First-principles data

| Formula | Space group | System | Theory | Remark | Result |
|---|---|---|---|---|---|
| V2CS | R-3m | (11-20) surface, 4.6 Å film | hybrid DFT (HSE06) | - | near-Fermi-level density of states (DOS, window half-width ≈ 0.2 eV) 0.361 states/eV per atom |
| Sc7Rh2Se2 | Imm2 | (010) surface, 14.0 Å film | DFT-PBEsol | - | near-Fermi-level density of states (DOS, window half-width ≈ 0.2 eV) 0.974 states/eV per atom |
| (0 1 0) monoclinic Ti4Mo surface | P21/m | slab thickness = 6.5 Å | DFT (r2SCAN) | - | near-Fermi-level density of states (DOS, window half-width ≈ 0.2 eV) 1.717 states/eV per atom |
| Ti2MnIn | P4/mmm | (110) surface, 6.4 Å film | DFT (r2SCAN) | - | near-Fermi-level density of states (DOS, window half-width ≈ 0.2 eV) 0.657 states/eV per atom |
| (1 1 0) Heusler ScAu2Al surface | - | slab thickness = 11.5 Å | DFT-PBEsol | - | near-Fermi-level density of states (DOS, window half-width ≈ 0.2 eV) 0.499 states/eV per atom |
| (1 0 0) orthorhombic RhPt2B surface | Pmmn | slab thickness = 5.6 Å | SG4 | doubtful: the cells may differ in a second way, such as a distortion that only some of them made, so their differences needn't come from the stated change | near-Fermi-level density of states (DOS, window half-width ≈ 0.2 eV) 0.810 states/eV per atom |
| monoclinic TaWS3Se | Cm | 2D sheet, 2 monolayers | rMS-RPBEl | - | near-Fermi-level density of states (DOS, window half-width ≈ 0.2 eV) 0.464 states/eV per atom |
| Ga2SbS4 | I4/m | (100) surface, 14.4 Å film | DFT (r2SCAN) | - | near-Fermi-level density of states (DOS, window half-width ≈ 0.2 eV) 0.663 states/eV per atom |
| tetragonal SrYSb | I4/mmm | - | DFT-PBEsol | - | near-Fermi-level density of states (DOS, window half-width ≈ 0.2 eV) 1.244 states/eV per atom |
| Zr3MnAl3Si2 | P-62m | - | hybrid DFT (HSE06) | - | near-Fermi-level density of states (DOS, window half-width ≈ 0.2 eV) 0.308 states/eV per atom |
| PtSeTe | P21/m | (010) surface, 9.8 Å film | DFT (r2SCAN) | doubtful | near-Fermi-level density of states (DOS, window half-width ≈ 0.2 eV) 0.347 states/eV per atom |
| BaY3Ru | P63/mmc | (10-10) surface, 6.7 Å film | hybrid DFT (HSE06) | - | near-Fermi-level density of states (DOS, window half-width ≈ 0.2 eV) 1.097 states/eV per atom |
| (0 1 0) orthorhombic RuNi4 surface | Immm | slab thickness = 7.1 Å | DFT-PBEsol | - | near-Fermi-level density of states (DOS, window half-width ≈ 0.2 eV) 1.885 states/eV per atom |
| (1 1 0) orthorhombic Ni2CuAl surface | Pmmm | slab thickness = 4.1 Å | hybrid DFT (HSE06) | - | near-Fermi-level density of states (DOS, window half-width ≈ 0.2 eV) 0.289 states/eV per atom |
| Ir3Si | I4/mcm | (101) surface, 6.6 Å film | vdW-DF2 | - | near-Fermi-level density of states (DOS, window half-width ≈ 0.2 eV) 0.877 states/eV per atom |
| (11-20) hexagonal Sc4GaGeC2 surface | P-6m2 | slab thickness = 4.9 Å | DFT-PBEsol | - | near-Fermi-level density of states (DOS, window half-width ≈ 0.2 eV) 0.294 states/eV per atom |
| La2Sc | R32 | (10-10) surface, 5.3 Å film | HSE12s+SOC | - | near-Fermi-level density of states (DOS, window half-width ≈ 0.2 eV) 1.123 states/eV per atom |
| Ru2Ni | Cmcm | - | DFT (r2SCAN) | - | near-Fermi-level density of states (DOS, window half-width ≈ 0.2 eV) 1.089 states/eV per atom |
| (1 0 1) tetragonal SrCo2Sb2 surface | I4/mmm | slab thickness = 8.0 Å | DFT (r2SCAN) | - | near-Fermi-level density of states (DOS, window half-width ≈ 0.2 eV) 0.623 states/eV per atom; spin polarisation in the vicinity of the Fermi level -15.86 %; largest on-site spin moment 1.757 μ_B |
| (11-20) rhombohedral Hf3ZrC2N2 surface | R3m | slab thickness = 4.8 Å | DFT-PBEsol | - | near-Fermi-level density of states (DOS, window half-width ≈ 0.2 eV) 0.390 states/eV per atom |
| tetragonal YSc2Ir3 | P4/mmm | - | MGGAC | doubtful | near-Fermi-level density of states (DOS, window half-width ≈ 0.2 eV) 0.273 states/eV per atom |
| monoclinic Ti4CoAl3 | Cm | - | DFT (r2SCAN) | - | near-Fermi-level density of states (DOS, window half-width ≈ 0.2 eV) 0.876 states/eV per atom |
| (11-20) trigonal Pt3CuAl6 surface | P3m1 | slab thickness = 4.2 Å | r2SCAN+SOC | doubtful | near-Fermi-level density of states (DOS, window half-width ≈ 0.2 eV) 0.396 states/eV per atom |
| (11-20) hexagonal Sc4InGaN2 surface | P-6m2 | slab thickness = 8.0 Å | HISS | - | near-Fermi-level density of states (DOS, window half-width ≈ 0.2 eV) 0.434 states/eV per atom |
| (1 1 0) tetragonal Hf5Fe4Zn surface | P4/mmm | slab thickness = 8.8 Å | SG4 | - | near-Fermi-level density of states (DOS, window half-width ≈ 0.2 eV) 0.921 states/eV per atom |
| (0 1 0) monoclinic Sc2Pt2Ga3Al surface | Cm | slab thickness = 6.3 Å | hybrid DFT (HSE06) | - | near-Fermi-level density of states (DOS, window half-width ≈ 0.2 eV) 0.502 states/eV per atom |
| (1 0 0) tetragonal Fe4CoPt3 surface | I4/mmm | slab thickness = 5.6 Å | DFT-PBEsol | - | near-Fermi-level density of states (DOS, window half-width ≈ 0.2 eV) 1.111 states/eV per atom; spin polarisation in the vicinity of the Fermi level -59.29 %; largest on-site spin moment 3.086 μ_B |
| VFe2Pt2 | - | thin film exposing the (001) face, film thickness ca. 8 Å, Miller indices {110} in the underlying tetragonal lattice, Pd substitution at the outermost Pt positions | DFT (r2SCAN) | doubtful | near-Fermi-level density of states (DOS, window half-width ≈ 0.2 eV) 0.650 states/eV per atom; spin polarisation in the vicinity of the Fermi level -35.21 %; largest on-site spin moment 3.064 μ_B |
| tetragonal Hf5Ru4Co | P4/mmm | - | OFR2 | - | near-Fermi-level density of states (DOS, window half-width ≈ 0.2 eV) 0.404 states/eV per atom |
| (0 0 1) orthorhombic Y2CuTe surface | Cmcm | slab thickness = 8.7 Å | WC | - | near-Fermi-level density of states (DOS, window half-width ≈ 0.2 eV) 0.845 states/eV per atom |
| (1 1 0) monoclinic MoIr5 surface | C2/m | slab thickness = 10.4 Å | DFT (r2SCAN) | - | near-Fermi-level density of states (DOS, window half-width ≈ 0.2 eV) 0.977 states/eV per atom |
| (1 0 0) orthorhombic Fe3Ir surface | Pmmn | slab thickness = 4.0 Å | hybrid DFT (HSE06) | - | near-Fermi-level density of states (DOS, window half-width ≈ 0.2 eV) 0.444 states/eV per atom; spin polarisation in the vicinity of the Fermi level -37.18 %; largest on-site spin moment 3.374 μ_B |